Computed values

crystal  symmetry  theory  remark  lowest optical phonon frequency at Γ (imaginary shown as negative) [cm-1]
FeNb2O6  No. 12  SevenNet-0 (machine-learned potential)  -  81.68
BaCu2In  No. 166  DFT-PBEsol  -  56.04
Mn2Fe5Co  No. 156  DFT (r2SCAN)  -  83.64
BaCaPt2Ga2  No. 164  DFT-PBEsol  -  61.98
SrPdAgSi2  No. 119  DFT-PBEsol  -  89.53
Ba4SbTe2Br  No. 139  MACE-MPA-0 (machine-learned potential)  -  40.63
MgTi5N6  C2/m  DFT-PBEsol  -  201.4
LaRh4In6  No. 121  DFT-PBEsol  -  37.92
YGaI4  No. 12  DFT (LDA)  -  34.32
SrScCuTe3  No. 63  DFT-PBEsol  -  38.98
PdNb2S4Se2  C2/m  rVV10  -  73.03
In2GaTeSe2  No. 8  PET-OMat-S+D3(BJ) (machine-learned potential)  -  36.16
LiScIrSb  No. 216  PET-OMAD-S (machine-learned potential)  -  134.2
Hf2Ta3VC6  No. 12  PET-OMat-S (machine-learned potential)  -  73.87
MnPd4Cu4  No. 139  DFT-PBEsol  -  117.7
Ba3Zn4Ge2  No. 12  PET-MAD-S 1.6 (machine-learned potential)  -  48.12
Ni2AgSn4  No. 166  DFT-PBEsol  -  65.12
MgHg2Te3  No. 44  DFT-PBEsol  -  23.59
HfAuAl  P63/mmc  PET-OMat-S (machine-learned potential)  -  -34.28
ZrTiZnGa  I-4m2  PET-MAD-S 1.6 (machine-learned potential)  -  142.0
PdNi2Ge2  No. 6  PET-OMat-S (machine-learned potential)  -  75.44
ScAu2AgGa2  No. 164  DFT-PBEsol  -  34.79
V10Mn  No. 12  DFT-PBEsol  -  125.1
ZrMoS2Te2  No. 8  rVV10  -  79.63
AuZn5  No. 11  PET-MAD-S 1.6 (machine-learned potential)  doubtful  47.77
Mg4La2PtPd  No. 38  SevenNet-0 (machine-learned potential)  -  48.09
TiNbAl  No. 194  DFT-PBEsol  -  115.8
ZrNb3C2N2  No. 123  PET-OMat-S (machine-learned potential)  -  109.1
Pd6InBi2  No. 189  DFT-PBEsol  -  37.98
Nb5Mn4Ru  No. 123  MACE-MPA-0 (machine-learned potential)  -  54.41
BaCu2GaS4  I-42m  PET-OMAD-S (machine-learned potential)  -  58.18
Y2Pt6Si  No. 12  PET-MAD-S 1.6 (machine-learned potential)  -  56.36